Calculated properties

When the second transition state in the aqueous cleavage of the Ge-Ge bond of Ge(OH)F2-GeH3 (a cluster model of germanium) by F⁻ (3 further explicit waters, etchant at 1 mol/L, associative path; at this point: Ge-Ge breaks) is calculated with ωB97M-V/SMD//B3LYP-D4, the WBI of the Ge–Ge bond to the leaving group is 0.09, the IAO charge on the central Ge atom is 1.84 e and the leaving-germanium IAO charge is -0.35 e.